Al2PAs (#160) by AM05 -> hole effective mass (harmonic mean over directions) 0.276 m0
8H-silicon carbide, +1.6% (0001) biaxial strain, out-of-plane dimension fixed by GFN1-xTB (tight binding) -> hole effective mass (harmonic mean over directions) 0.883 m0, E(ε) − E(0) 9.136 meV/atom, avg. in-plane stress (+ = tension) 7.828 GPa [experimental value: unstrained SiC (6H, P63mc): hole mass = 1 m_e (single overall value)]
Ga2CS (#156) by PBE+D3(BJ) -> hole effective mass (harmonic mean over directions) 0.329 m0
MgPbO3 (#161) by PBEsol (remark: doubtful) -> hole effective mass (harmonic mean over directions) 1.932 m0
MgZn3O4 (#8), +1.5% biaxial strain parallel to (001) by PW91 -> hole effective mass (harmonic mean over directions) 0.619 m0, E(ε) − E(0) 2.974 meV/atom, avg. in-plane stress (+ = tension) 2.486 GPa
HZO (#115), +3% uniaxial deformation along [001] by PBEsol -> hole effective mass (harmonic mean over directions) 1.315 m0, E(ε) − E(0) 8.056 meV/atom, σ (uniaxial, tension positive) 7.642 GPa
MgZnSSe (#156), at a pressure of 6 GPa by GLLB-SC -> hole effective mass (harmonic mean over directions) 0.452 m0
TlSe-type thallium indium ditelluride, [100], [001] shear strain component = +1.5% by PBEsol -> hole effective mass (harmonic mean over directions) 0.421 m0
pre-perovskite PTO (#87) by PBE -> hole effective mass (harmonic mean over directions) 1.215 m0
CuAlSSe (#25) by r²SCAN -> hole effective mass (harmonic mean over directions) 0.552 m0
Hf2SnSiO8 (Pm) by PW91 -> hole effective mass (harmonic mean over directions) 1.880 m0
Cs3ZnCl5 (#140), uniaxial [100] strain of +1.5%, laterally clamped by PBEsol (remark: doubtful) -> hole effective mass (harmonic mean over directions) 2.207 m0
Ti2Si3C5 (#160), +3% (0001) biaxial strain, out-of-plane dimension fixed by PBE (remark: doubtful) -> hole effective mass (harmonic mean over directions) 1.732 m0
thortveitite-type magnesium diphosphate, +1.6% (001) biaxial strain, out-of-plane dimension fixed by PBE+D3(BJ) -> hole effective mass (harmonic mean over directions) 2.233 m0
Cd3Zn5S8 (#156) by PBEsol -> hole effective mass (harmonic mean over directions) 0.542 m0
Na2La2Si3O10 (I4/mmm), -2.4% biaxial strain in the (001) plane by PBE -> hole effective mass (harmonic mean over directions) 1.179 m0